First-principles data

[HSEsol] KO3Br(11-20) slab [R3m, no. 160], slab thickness = 11.8 Å: calculated smallest direct gap = 5.487 eV
[PBE+D3(BJ)] TaWS2Se2 [P3m1, no. 156], P_Se center (site 1 of 4), substitution level 1/12: substitution energy = 1.3 eV
[r²SCAN] GaAlB4N6 [Cm, no. 8], Pb_Al center, substitution level 1/6: lattice constant a = 10.28 Å, lattice constant b = 2.739 Å, lattice constant c = 6.858 Å, mean distance from the doped site to its 4 nearest neighbours = 2.095 Å, change in volume per atom = 3.212 %
[GGA-PBE] Ca4AsSbO(100) slab [I4mm, no. 107], slab thickness = 4.6 Å: electron affinity = 1.5 eV
[SevenNet-l3i5 (machine-learned potential)] rock salt potassium chloride(001) slab [Fm-3m, no. 225], slab thickness = 12.4 Å: surface energy = 0.1 J/m2; vs observed: surface energy = 0.11 J/m² ((001) face, extrapolated to 0 K, cleavage or contact angle)
[DFT-LDA] Ni3Te2(010) slab [P21/m, no. 11], slab thickness = 3.8 Å: work function = 4.8 eV
[GGA-PBEsol] SnGeO4 [Cmmm, no. 65]: volume = 11 Å³/atom
[PBE0@PBE] tantalum pentoxide (Ta2O5) [Pbam, no. 55], neutral Va_O center (site 3 of 3), 28-atom supercell: calculated widest gap near the Fermi level = 3.041 eV, calculated gap between filled and empty levels = 2.670 eV; vs observed: undoped Ta2O5 (phase not stated): band gap = 4.2 eV (300 K)
[GGA-PBEsol] CoNi(10-10) slab [R-3m, no. 166], slab thickness = 3.5 Å: surface energy = 2.8 J/m2
[optB88-vdW] FeB-type hafnium monosilicide(100) slab [Pnma, no. 62], slab thickness = 10.4 Å: density of states within about 0.2 eV of the Fermi level = 0.533 states/eV per atom
[GGA-PBE] Ta2NbN3 [P-6]: density of states within about 0.4 eV of the Fermi level = 0.124 states/eV per atom, shear modulus (Hill average) = 176.9 GPa, Young's modulus (Hill average) = 442.3 GPa, elastic constant C11 = 508.4 GPa, elastic constant C12 = 201.4 GPa, elastic constant C13 = 152.0 GPa
[PBE+D3] H2CdO2 [P-3m1], neutral O interstitial, under -1.6% of biaxial strain in the (0001) plane (on the ordered crystal's own axes), 45-atom cell, from the pure elements (remark: doubtful: it includes the strain energy of another functional's geometry): defect formation energy = 1.1 eV
[HSE] SnSSe [P3m1], As substituting for S (site 2 of 2), 1 in 8: net spin moment of the cell = 0.996 μB, largest spin moment on one atom = 0.224 μB
[GGA-PBE] rutile tin dioxide(100) slab, slab thickness = 11.9 Å: calculated smallest direct gap = 1.511 eV; vs observed: bulk SnO2 (tetragonal, P42/mnm): band gap = 3.6 eV
[GGA-PBEsol] AuPb2Sn2(100) slab [Aea2, no. 41], slab thickness = 6.9 Å: density of states within about 0.2 eV of the Fermi level = 0.503 states/eV per atom
[r²SCAN] Al2PAs [R3m], (11-20) surface, 9.9 Å film: ionization energy = 5.8 eV